Task: estimate the r²SCAN result for the (110) surface plane of zinc blende boron phosphide [F-43m] (19.2 Å thick film).
Answer: ionisation energy 5.66 eV

Task: estimate the r²SCAN+D3(BJ) result for an ultrathin sheet of rhombohedral ordered InSe<sub>0.5</sub>S<sub>0.5</sub> [R3m] (3 layers thick) (remark: doubtful).
Answer: ionisation energy 6.06 eV

Task: estimate the PBE+D3 result for an ultrathin sheet of hexagonal gallium telluride (1L).
Answer: ionisation energy 5.24 eV
When GaTe (C2/m) is measured, the ionisation energy is 4.95 eV.

Q: What does PBE+D3 give for a sheet of CdI2-type MgI2 [P-3m1] (1 layer)?
A: The ionisation energy is 6.40 eV.